Calculated properties

Ba2TeO5 (#15), electrons in the conduction band
functional: HSE06+SOC
Seebeck coefficient at 600 K and a carrier concentration of 1e+18 cm⁻³: -504 μV K⁻¹
Seebeck coefficient at 600 K and a carrier concentration of 1e+19 cm⁻³: -309 μV K⁻¹
Seebeck coefficient at 600 K and a carrier concentration of 1e+20 cm⁻³: -134 μV K⁻¹
Seebeck coefficient at 600 K and a carrier concentration of 1e+21 cm⁻³: -38 μV K⁻¹

pyrite-type iron diselenide, 600 K
functional: r²SCAN
lattice thermal conductivity (kL): 9.9 W/m-K
isotope-pure lattice thermal conductivity (LTC): 11 W/m-K
κ_lat (grain size 100 nm): 7.8 W/m-K
phononic thermal diffusivity: 3.9 mm²/s
constant-volume heat capacity: 2.52 MJ/(m³ K)
heat-capacity-weighted anharmonic phonon linewidth as a percentage of frequency: 0.61

MnAl6 (Cmcm)
functional: r²SCAN
average self-force constant of Mn: 205 N/m
average self-force constant of Al: 113 N/m

iron vanadate-II, 300 K
functional: r2SCAN+U
frequency ω at which the normalized cumulative κL of 100 nm grains reaches 50%: 105 1/cm
frequency ω at which the normalized cumulative κL of 100 nm grains reaches 90%: 298 1/cm

ordered CdSe0.5S0.5 (#156)
functional: HSE06+SOC
intrinsic σ/τ along the a axis at 900 K: 0.00018 ×10¹⁸ per Ω m s
intrinsic σ/τ along c at 900 K: 0.00017 ×10¹⁸ per Ω m s

SrCuScSe2S (#63)
functional: r²SCAN
heat of formation: -1.76 eV per atom

cesium bismuthide (#225)
functional: r2SCAN+rVV10 and r2SCAN
frequency of the strongest IR mode: 40 1/cm
IR intensity of the most intense mode: 147 km/mol
total IR intensity: 198 km/mol
maximum polar-mode LO frequency ωLO: 74 1/cm

ordered Ba3Sb0.5P1.5 (#11), 600 K
functional: r2SCAN+rVV10
third- to second-order force ratio F3/F2 in percent at classical thermal displacements: 29
Γ_4ph as a percentage of Γ_total for heat-carrying phonons: 10
100 × κC/(κP + κC): 33